Calculated properties

Within r²SCAN+rVV10 with HSE06 band edges, HfO2(101) (P42/nmc)/Rb2PtS2(011) (Immm) is found to have a valence offset (film less substrate) of -2.66 eV and a conduction offset (film less substrate) of 1.24 eV.
Within r²SCAN+rVV10 with HSE06 band edges, AcBr3(10-10) (P63/m)/Al2O3(0001) (R-3c) is found to have a valence offset (film less substrate) of -0.895 eV and a conduction offset (film less substrate) of -4.16 eV.
Within r²SCAN+rVV10 with HSE06 band edges, HfO2(110) (Fm-3m)/InTaO4(010) (P2/c) is found to have a valence offset (film less substrate) of 1.00 eV and a conduction offset (film less substrate) of 1.07 eV.
Within r²SCAN+rVV10 with HSE06 band edges, HfS2(0001) (P-3m1)/CuI(110) (F-43m) is found to have a valence offset (film less substrate) of -0.743 eV and a conduction offset (film less substrate) of -1.45 eV.
I-42d MgGeP2(101) on C2/c MgGeO3(110) was studied in r²SCAN+rVV10 with HSE06 band edges, where its valence offset (film less substrate) equals 3.67 eV and its conduction offset (film less substrate) equals 1.17 eV.
Within r²SCAN+rVV10 with HSE06 band edges, Fm-3m SrSe(100) on Pnna GeAsSe(001) is found to have a valence offset (film less substrate) of 0.618 eV and a conduction offset (film less substrate) of 1.28 eV.
Gd2O3(110) (Ia-3)/Cs2ZrCl6(110) (Fm-3m) was studied in r²SCAN+rVV10 with HSE06 band edges (remark: 4f levels left out), where its valence offset (film less substrate) equals 1.91 eV and its conduction offset (film less substrate) equals 2.38 eV.
Within r²SCAN+rVV10 with HSE06 band edges, SrTiO3(100) (Pm-3m)/LaN(100) (Fm-3m) is found to have a valence offset (film less substrate) of -1.35 eV and a conduction offset (film less substrate) of 1.35 eV.
Within r²SCAN+rVV10 with HSE06 band edges, Zn2SnO4(001) (Imma) [spinel (100)]/BaH2(001) (Pnma) is found to have a valence offset (film less substrate) of -0.864 eV and a conduction offset (film less substrate) of -1.93 eV.
Within r²SCAN+rVV10 with HSE06 band edges, F-43m ZnTe(110) on Pm-3m CsBr(110) is found to have a valence offset (film less substrate) of 0.895 eV and a conduction offset (film less substrate) of -2.64 eV.
ZnF2(101) (P42/mnm)/WS2(0001) (P63/mmc) was studied in r²SCAN+rVV10 with HSE06 band edges, where its valence offset (film less substrate) equals -3.93 eV and its conduction offset (film less substrate) equals 0.717 eV.
Within r²SCAN+rVV10 with HSE06 band edges, CsH(100) (Fm-3m)/Al2O3(01-12) (R-3c) is found to have a valence offset (film less substrate) of 2.78 eV and a conduction offset (film less substrate) of -2.20 eV.
MoS2(0001) (P63/mmc)/CdS(0001)B (P63mc), lattice match 2 was studied in r²SCAN+rVV10 with HSE06 band edges, where its valence offset (film less substrate) equals -0.0505 eV and its conduction offset (film less substrate) equals -0.796 eV.
Within r²SCAN+rVV10 with HSE06 band edges, SrS2(112) (I4/mcm)/Al2O3(100) (C2/m) is found to have a valence offset (film less substrate) of 3.06 eV and a conduction offset (film less substrate) of -1.21 eV.
SrO(100) (Fm-3m)/Al2O3(11-23) (R-3c) was studied in r²SCAN+rVV10 with HSE06 band edges, where its valence offset (film less substrate) equals 0.538 eV and its conduction offset (film less substrate) equals -2.88 eV.
InGaSb2(100) (P-4m2) [zincblende (110)]/Na2HgO2(001) (I4/mmm) was studied in r²SCAN+rVV10 with HSE06 band edges, where its valence offset (film less substrate) equals 0.482 eV and its conduction offset (film less substrate) equals -2.20 eV.
Within r²SCAN+rVV10 with HSE06 band edges, ZrO2(001) (P42/nmc)/NaHF2(01-12) (R-3m) is found to have a valence offset (film less substrate) of 3.39 eV and a conduction offset (film less substrate) of -0.334 eV.
Within r²SCAN+rVV10 with HSE06 band edges, Se(10-10) (P3121)/InGaSb2(100) (P-4m2) [zincblende (110)] is found to have a valence offset (film less substrate) of -0.736 eV and a conduction offset (film less substrate) of 0.727 eV.
Within r²SCAN+rVV10 with HSE06 band edges, KErS2(10-14) (R-3m)/SiO2(100) (P41212) (remark: 4f levels left out) is found to have a valence offset (film less substrate) of 2.55 eV and a conduction offset (film less substrate) of -1.80 eV.
Within r²SCAN+rVV10 with HSE06 band edges, R-3m Bi2Te3(0001) on Fd-3m Si(100), fit 4 is found to have a valence offset (film less substrate) of -0.342 eV and a conduction offset (film less substrate) of -1.20 eV.
Ba2ZnSb2(110) (Ibam)/CuGaSe2(101) (I-42d) was studied in r²SCAN+rVV10 with HSE06 band edges, where its valence offset (film less substrate) equals 1.45 eV and its conduction offset (film less substrate) equals 0.699 eV.
Within r²SCAN+rVV10 with HSE06 band edges, Bi2Se3O10(100) (C2/c)/BiAlO3(11-20) (R3c) is found to have a valence offset (film less substrate) of -1.29 eV and a conduction offset (film less substrate) of -0.274 eV.
SrBi2Ta2O9(100) (Cmc21)/SrS2(112) (I4/mcm) was studied in r²SCAN+rVV10 with HSE06 band edges, where its valence offset (film less substrate) equals -2.89 eV and its conduction offset (film less substrate) equals -1.53 eV.
Within r²SCAN+rVV10 with HSE06 band edges, Ca2Si(001) (Pnma)/AsS2(100) (P21) is found to have a valence offset (film less substrate) of 1.14 eV and a conduction offset (film less substrate) of -0.235 eV.